When La3PS2 (Immm) is calculated with r2SCAN+rVV10, the mean Bader charge (La) is 1.63 e, the mean Bader charge (P) is -1.87 e and the mean Bader charge (S) is -1.51 e.

We ran r²SCAN on ZrPtAu (I4mm, no. 107) and found that its interband ε2 (3 eV) is 14 and its interband ε2 (5 eV) is 16.

When CmCoH6 (R-3m, no. 166) is calculated with r²SCAN, the sizes of spin moments (with spin-orbit coupling, Cm) is 6.29 μB and the net spin moment (with spin-orbit coupling) is 6.83 μB per formula unit.

We ran r2SCAN+U on Na4Cu3FeO8 (R-3m, no. 166) and found that its energy above hull is 35 meV/atom and its density is 4.75 g/cm³.

We ran r²SCAN on ordered Ta2.5Nb0.5Mo2 (P4/mmm, no. 123) (remark: metallic, and in good metals electrons carry most of the heat) and found that its bulk over shear modulus is 3.57, its longitudinal sound speed is 4.78 km/s, its transverse sound speed is 2.16 km/s, its mean sound speed is 2.43 km/s, its Debye temperature is 282 K and its minimum lattice thermal conductivity is 0.77 W/(m K).

When Tl2Pm2US6 (C2/m, no. 12) is calculated with r2SCAN+rVV10, the formation energy is -1.7 eV/atom.

When ZrTiSbAs (P-3m1, no. 164) is calculated with r²SCAN, the states at Fermi level with spin-orbit coupling is 0.35 per eV per atom.

When Ca2MgPt4Ga3 (P-4m2, no. 115) is calculated with r²SCAN, the permittivity at 633 nm (ε1) is -9.0 and the permittivity at 633 nm (ε2) is 14.